Relaxed structures from a DFT study of O on P's site next to O on P's site in InP (F-43m)

They can include metastable forms, forms that only their symmetry keeps from distorting, and reference structures, such as a clean host or a free molecule. Many lattices were held, and may come from another functional. Learned potentials proposed many of the starting structures, and made any amorphous part.

A supercell with the defect (108 In, 2 O and 106 P atoms, charge +1, net moment 1 μB), relaxed in HSE06:
216
Lattice="0 0 17.7201 0 17.7203 0 -17.7203 0 0" pbc="T T T"
In -11.805 0.011 0.005
In -14.746 2.971 0.011
In -8.854 2.978 0.026
In -14.729 8.861 0.036
In -8.86 8.859 0.019
In -2.978 8.854 0.027
In -0.011 11.805 0.005
In -8.861 14.729 0.036
In -2.971 14.746 0.012
In -14.771 14.771 0.002
In -17.718 17.718 0.004
In -5.912 17.703 -0.002
In -11.75 5.962 0.106
In -5.962 11.75 0.106
P -16.231 1.481 1.476
P -10.327 1.489 1.488
P -4.42 1.454 1.463
P -1.454 4.42 1.463
P -13.262 4.454 1.502
P -7.356 4.453 1.507
P -16.23 7.392 1.487
P -4.454 7.356 1.507
P -1.489 10.327 1.488
P -13.237 10.351 1.533
P -10.352 13.237 1.533
P -16.253 13.29 1.472
P -4.454 13.262 1.502
P -7.392 16.23 1.488
P -1.481 16.231 1.476
P -13.29 16.253 1.472
P -10.242 7.459 1.651
P -7.459 10.242 1.651
In -5.889 2.925 2.936
In -2.925 5.888 2.936
In -14.784 11.817 2.947
In -11.817 14.784 2.947
In -14.753 0.014 2.96
In -8.858 0.001 2.958
In -17.7 2.96 2.957
In -11.751 3.007 2.97
In -14.719 5.958 2.964
In -0.001 8.858 2.958
In -3.007 11.751 2.97
In -5.958 14.719 2.965
In -0.014 14.753 2.96
In -2.96 17.7 2.957
In -8.65 6.005 3.078
In -6.005 8.649 3.079
In -11.699 9.024 3.093
In -9.024 11.699 3.093
O -7.12 7.12 4.221
P -13.257 1.51 4.422
P -7.379 1.477 4.428
P -1.477 1.477 4.421
P -4.425 4.425 4.393
P -16.212 4.458 4.424
P -10.25 4.511 4.444
P -1.477 7.378 4.428
P -13.221 7.458 4.447
P -16.245 10.337 4.431
P -4.511 10.25 4.444
O -10.491 10.491 4.378
P -7.458 13.221 4.447
P -13.279 13.279 4.403
P -1.51 13.257 4.422
P -16.235 16.236 4.424
P -10.337 16.246 4.431
P -4.458 16.212 4.424
In -9.028 9.028 5.65
In -5.967 5.967 5.713
In -11.761 11.762 5.772
In -11.812 0.008 5.903
In -14.76 2.959 5.903
In -8.856 2.951 5.909
In -2.955 2.955 5.904
In -17.715 5.908 5.902
In -11.8 5.92 5.917
In -14.773 8.863 5.912
In -2.951 8.856 5.909
In -5.921 11.8 5.917
In -0.008 11.811 5.903
In -14.76 14.76 5.909
In -8.863 14.773 5.912
In -2.958 14.76 5.903
In -17.718 17.718 5.904
In -5.908 17.715 5.902
P -7.38 4.505 7.299
P -4.505 7.379 7.299
P -10.313 7.458 7.307
P -13.236 10.34 7.321
P -7.458 10.313 7.307
P -10.34 13.236 7.321
P -16.24 1.481 7.377
P -10.333 1.48 7.383
P -4.435 1.48 7.375
P -13.28 4.439 7.377
P -1.48 4.435 7.375
P -16.242 7.386 7.384
P -1.48 10.333 7.383
P -16.244 13.286 7.376
P -4.439 13.28 7.377
P -13.286 16.244 7.376
P -7.386 16.242 7.384
P -1.481 16.24 7.377
In -5.913 2.999 8.81
In -2.999 5.913 8.81
In -8.853 5.955 8.811
In -5.955 8.852 8.811
In -14.738 11.814 8.826
In -11.814 14.738 8.826
In -14.764 0.003 8.859
In -8.859 0.003 8.862
In -2.958 -0.001 8.858
In -11.808 2.96 8.858
In 0.001 2.958 8.858
In -14.762 5.91 8.856
In -11.804 8.871 8.851
In -0.003 8.859 8.862
In -8.871 11.804 8.851
In -2.96 11.808 8.858
In -5.91 14.762 8.856
In -0.003 14.764 8.859
P -13.284 1.483 10.335
P -7.377 1.504 10.31
P -1.477 1.477 10.331
P -16.239 4.436 10.334
P -4.438 4.438 10.324
P -10.318 4.459 10.302
P -13.281 7.392 10.325
P -7.39 7.39 10.331
P -1.504 7.377 10.31
P -16.226 10.34 10.317
P -10.34 10.34 10.341
P -4.459 10.318 10.302
P -13.285 13.285 10.33
P -7.392 13.281 10.325
P -1.483 13.284 10.335
P -16.244 16.244 10.333
P -10.34 16.226 10.317
P -4.436 16.239 10.334
In -11.807 0 11.809
In -5.914 0.005 11.803
In -0.001 0.001 11.814
In -14.76 2.961 11.816
In -8.859 2.965 11.801
In -2.956 2.956 11.806
In -11.8 5.914 11.801
In -5.91 5.91 11.811
In -0.005 5.914 11.803
In -14.764 8.863 11.812
In -8.863 8.863 11.817
In -2.965 8.859 11.801
In -11.815 11.815 11.822
In -5.914 11.8 11.801
In 0 11.808 11.809
In -14.766 14.766 11.811
In -8.863 14.764 11.812
In -2.961 14.76 11.816
P -16.238 1.48 13.287
P -10.331 1.486 13.295
P -4.433 1.474 13.284
P -13.274 4.443 13.29
P -7.387 4.435 13.292
P -1.474 4.433 13.284
P -16.237 7.384 13.297
P -10.334 7.386 13.294
P -4.435 7.387 13.292
P -13.289 10.334 13.299
P -7.385 10.334 13.294
P -1.486 10.331 13.295
P -16.245 13.285 13.289
P -10.334 13.289 13.299
P -4.443 13.273 13.29
P -13.285 16.245 13.289
P -7.384 16.237 13.297
P -1.48 16.238 13.287
In -14.762 0.005 14.768
In -8.86 -0.001 14.781
In -5.91 2.949 14.763
In -17.714 2.958 14.765
In -11.798 2.979 14.786
In -14.737 5.92 14.785
In -8.858 5.913 14.774
In -2.949 5.91 14.763
In -11.808 8.859 14.774
In -5.913 8.858 14.774
In 0.001 8.86 14.781
In -14.771 11.811 14.771
In -8.859 11.808 14.774
In -2.979 11.799 14.786
In -5.92 14.737 14.785
In -11.811 14.771 14.771
In -0.006 14.762 14.768
In -2.958 17.714 14.765
P -13.279 1.488 16.246
P -1.47 1.47 16.237
P -16.226 4.436 16.243
P -4.42 4.42 16.234
P -13.294 13.294 16.245
P -1.488 13.279 16.247
P -16.244 16.244 16.24
P -4.436 16.226 16.244
P -7.386 1.487 16.262
P -10.33 4.469 16.289
P -13.245 7.385 16.291
P -7.384 7.384 16.261
P -1.487 7.387 16.262
P -16.225 10.328 16.271
P -10.333 10.333 16.259
P -4.469 10.33 16.289
P -7.385 13.245 16.292
P -10.328 16.225 16.271
In -2.945 2.944 17.715
In -17.703 5.912 17.718
In -5.891 5.891 17.709
In -11.82 11.82 17.715
